Computed values

AlI3/RhAl(110) with mixed Al/Rh termination
functional: rev-vdW-DF2
remark: some starts fell apart, so it may be short-lived
zero-point energy change on adsorption: 0.01 eV
net Bader charge on the adsorbate: 0.27 e
work function change on adsorption (one adsorbate per 1.01 nm²): -0.35 eV
highest harmonic wavenumber of the adsorbate: 326 cm-1

gas-phase reaction PH2Me → PH2 + Me
functional: a collision-limit estimate on ωB97M-V//PBE0-D3(BJ)
remark: not checked against measurements
log10 of an upper bound on the high-pressure rate constant in s⁻¹ (200 °C): -15.7
log10 of an upper bound on the high-pressure rate constant in s⁻¹ (300 °C): -9.8
log10 of an upper bound on the high-pressure rate constant in s⁻¹ (400 °C): -5.7

second intermediate in the aqueous oxidation of the Ga-As bond of Ga(OH)2(H2O)-AsH2 (a cluster model of GaAs) by H2O2, 4 further explicit waters, etchant at 1 mol/L, multistep oxidation; at this point: with the bond whole and no new group other than water on the metal after the oxidant has split
functional: ωB97M-V/SMD//B3LYP-D4
Ga-As Wiberg bond order (bond to the leaving group): 0.62
intrinsic atomic orbital charge on the central Ga: 1.19 e
intrinsic atomic orbital charge on the leaving As: 0.83 e

hydrogen interstitial (H_i) in amorphous In-Zn oxide with In:Zn = 5:1, 174-atom sample no. 7, Fermi level at the conduction band minimum, against ½H2
functional: DFT-r2SCAN
remark: a learned potential made the glass; not checked against measurements
formation energy at the most stable site (charge +1): -1.65 eV
formation energy at the most stable site (charge -1, counting only the hydride at -1): 1.09 eV

amorphous form of Ga2O3, metal atom (of those within 4 Å) whose 1s level changes most at interstitial H (charge +1)
functional: HSE06 ΔSCF on r²SCAN geometries
remark: not checked against measurements; a learned potential made the glass; some sites include a lasting rearrangement of the glass
scatter (1σ) of the core-level Ga 2p binding-energy shift (over 16 sites where that is Ga): 0.33 eV

second transition state (TS2) in the mechanism by which H2SO4 cleaves the In–As bond of In(OH)2(H2O)-AsH2 (a cluster representing InAs) in water, 3 further explicit waters, etchant at 1 mol/L, its parts already together, a path on which the metal first binds the new group; at this point: 2 H transfers
functional: B3LYP-D4/C-PCM
In-As distance (bond to the leaving group): 2.581 Å
magnitude of the imaginary frequency: 1014 cm-1

α-cristobalite SiO2(101) with 4.9 single silanols per nm², reaction La-O-H* + HfCl4 → La-O-HfCl3* + HCl (next cycle's ligand exchange; following O-H* + LaCp3 → O-La(C5H5)2* + CpH and then O-La(C5H5)2* + H2O → O-La(C5H5)(OH)* + CpH and then O-La(C5H5)(OH)* + H2O → O-La(OH)2* + CpH; the grafted La is bonded to two O and two OH of the surface), 1.63 nm² cell
functional: transition-state theory on ωB97M-V//r²SCAN+rVV10
remark: r2SCAN+rVV10 missed its lab check on barriers; a higher saddle may lie on the way; a lower path may exist; other bonds change too; the products lie above the transition state; the reference surface relaxed to a lower form
log10 of the rate constant of crossing the barrier in s⁻¹ (from the adsorbed state, 100 °C): -13.8
log10 of the rate constant of crossing the barrier in s⁻¹ (from the adsorbed state, 200 °C): -8.0
log10 of the rate constant of crossing the barrier in s⁻¹ (from the adsorbed state, 300 °C): -4.3
log10 of the rate constant of crossing the barrier in s⁻¹ (from the adsorbed state, 400 °C): -1.7

bare Ru(0001), C atom (bonded to O and Ru, and to 3 Ru of the surface; one of 2 alike) of intact adsorbed RuCpEt(CO)2, coverage 0.99 per nm²
functional: r²SCAN ΔSCF on r²SCAN+rVV10 geometries
remark: its lab check passed, but had no case like this; at best metastable, as a reacted form is lower
core-level C 1s binding energy (from the Fermi level, calibrated to one measured line): 285.32 eV

gaseous Ga(mmp), mmp: 1-methoxy-2-methyl-2-propoxo
functional: PBE0-D3(BJ)
shortest Ga-O distance (centre to ligand): 1.841 Å
longest Ga-O distance (centre to ligand): 2.495 Å
intrinsic atomic orbital charge on the central Ga: 0.39 e
Bader charge on the central Ga: 0.69 e

one chlorine atom introduced into the amorphous TaN structure, in one cell, at the highest saddle of the easiest endless path, with nearby atoms Ta 2.36, Ta 2.38, N 2.44, Ta 2.44, N 2.50, N 2.57, N 2.64, N 2.68, Ta 2.69 Å away, without zero-point energy
functional: RPBE on rescaled r²SCAN geometries
remark: not checked against measurements; the glass itself settled at a saddle, which makes this unsure; for H in metallic glasses such barriers are mostly above the measured ones; a learned potential made the glass
activation energy of permeation (per atom, from Cl2 gas): 3.99 eV

AlCu [C2/m, monoclinic], antisite Cu on the Al sublattice (Cu_Al), the 4i Al site whose nearest neighbor is Cu at 2.50 Å, cell with β = 125°
functional: r²SCAN + defect scattering theory
remark: not checked against measurements
residual resistivity in the dilute limit (averaged over directions): 3.27 μΩ cm per at.%
residual resistivity in the dilute limit (along a): 3.93 μΩ cm per at.%
residual resistivity in the dilute limit (along b): 2.70 μΩ cm per at.%
residual resistivity in the dilute limit (along c): 3.00 μΩ cm per at.%

gaseous SiFBr2, name: dibromofluorosilyl radical
functional: ωB97M-V//ωB97X-D3(BJ)
Br 4p share of the orbital emptied by vertical ionization: 34 %
Si 3p share of the orbital emptied by vertical ionization: 29 %
Si 3s share of the orbital emptied by vertical ionization: 26 %
F 2p share of the orbital emptied by vertical ionization: 5 %
share of the orbital emptied by vertical ionization that lies outside the free atoms' occupied shells: 5 %
root-mean-square radius of the orbital emptied by vertical ionization: 1.9 Å

amorphous form of InGaZnO4, Zn atom (bonded to 4 O; 2.44 Å from the defect) at interstitial H (charge -1; as a hydroxyl; nearest metals Zn at 2.4 Å, Ga at 2.5 Å, Ga at 2.7 Å, Zn at 2.9 Å and Zn at 2.9 Å)
functional: DFT-r2SCAN
remark: such values missed their lab check; a learned potential made the glass; it may ionize in a larger cell; metals trap two of the electrons, and in HSE06 such forms are almost never as stable as charge +1
quadrupole coupling C_Q of ⁶⁷Zn: 14.6 MHz
field-gradient asymmetry η: 0.55

180° domain wall on the (21-30) plane in wurtzite Al0.917Sc0.083N, an IDB* with a kink every 2½ cells, whose step moves those kinks, one random arrangement of 216 sites
functional: r²SCAN+rVV10
mean bond length of Al (inside a domain): 1.895 Å
mean bond length of Sc (inside a domain): 2.053 Å
mean bond length of Al (at the wall): 1.890 Å
mean bond length of Sc (at the wall): 2.050 Å

Ge–Ge bond cleavage in the SiGe cluster model GeH(SiH3)2-GeH3 by HF2⁻ in aqueous solution, 3 further explicit waters, etchant at 1 mol/L, direct path with no adduct
functional: LC-ωPBE-D3(BJ)/SMD//B3LYP-D4
remark: this method missed its lab check
Gibbs energy of the reactant complex relative to the separated reactants (25 °C): 28.5 kJ/mol
Gibbs energy of the first transition state relative to the separated reactants (Ge-F forms and Ge-Ge breaks, 25 °C): 183.3 kJ/mol
Gibbs energy of the intermediate relative to the separated reactants (with the bond broken and a new group on the center, 25 °C): 171.4 kJ/mol
Gibbs energy of the product complex relative to the separated reactants (25 °C): 52.0 kJ/mol

(Al, H) co-doped rutile TiO2 (1 Ti-site Al and 1 interstitial H in 8 f.u.), lowest arrangement found, (101) film clamped to the lattice of MoO2, space group P1, the ideal rutile cell's axes, single domain at 0 K and fixed strain
functional: DFT-PBEsol
remark: the same calculation in r2SCAN+rVV10 missed its lab check; for one orientation of the dopants; the cell is polar, so this may be a frozen ferroelectric's response; r2SCAN+rVV10 missed a lab check of how strain shifts anatase's soft mode; undoped rutile TiO2 comes out much too soft
polarization induced by 1 MV/cm (normal to the film, in the softer sense): 6.61 μC/cm²
energy density stored at 1 MV/cm (normal to the film, in the softer sense): 3.31 J/cm³